Computed values

gaseous MoMe(CO), name: carbonyl(methyl)molybdenum / ωB97X-D3(BJ) / ZPE correction 1.110 eV / lowest harmonic vibrational wavenumber 44 cm-1 / highest harmonic vibrational frequency 3077 cm-1
gaseous PbBr2⁺, doublet, cation of: lead dibromide / ωB97X-D3(BJ) / ZPE correction 0.033 eV
gaseous CrO2F⁺, singlet, cation of: fluorodioxochromium / ωB97X-D3(BJ) / ZPE correction 0.264 eV
gaseous SiMe2(NHSiMe3)⁺, singlet, cation of: dimethyl(trimethylsilylamido)silicon / ωB97X-D3(BJ) / ZPE correction 5.538 eV
gaseous SeHPh, name: hydrido(phenyl)selenium / ωB97X-D3(BJ) / ZPE correction 2.701 eV
gaseous HfCl4(PMe3)⁺, doublet, cation of: tetrachloro(trimethylphosphine)hafnium / ωB97X-D3(BJ) / ZPE correction 3.246 eV
gaseous GeCp2⁺, doublet, in loosely held pieces, cation of: bis(cyclopentadienyl)germanium / ωB97X-D3(BJ) / ZPE correction 4.516 eV
gaseous NiHCl, name: chlorohydridonickel / ωB97X-D3(BJ) / ZPE correction 0.165 eV
gaseous VBr, name: vanadium monobromide / ωB97X-D3(BJ) / ZPE correction 0.019 eV / vibrational frequency (harmonic) 308 cm-1
gaseous VBr3⁺, doublet, cation of: vanadium tribromide / ωB97X-D3(BJ) / ZPE correction 0.089 eV
gaseous SbFCl2, name: dichlorofluoroantimony / ωB97X-D3(BJ) / ZPE correction 0.119 eV
gaseous HfCl2(NH3), name: amminedichlorohafnium / ωB97X-D3(BJ) / ZPE correction 1.092 eV / lowest harmonic vibrational wavenumber 56 cm-1 / highest harmonic vibrational frequency 3613 cm-1
gaseous CF3SH, name: trifluoromethanethiol / ωB97X-D3(BJ) / ZPE correction 0.647 eV / lowest harmonic vibrational wavenumber 199 cm-1 / highest harmonic vibrational frequency 2761 cm-1
gaseous Ni(C2H4)(CO)⁺, doublet, cation of: carbonyl(ethylene)nickel / ωB97X-D3(BJ) / ZPE correction 1.674 eV
gaseous Cu(acac)2⁻, singlet, anion of: bis(acetylacetonato)copper / ωB97X-D3(BJ) / ZPE correction 6.067 eV
gaseous InCl(OH2), name: aquachloroindium / ωB97X-D3(BJ) / ZPE correction 0.682 eV / lowest harmonic vibrational wavenumber 143 cm-1 / highest harmonic vibrational frequency 3906 cm-1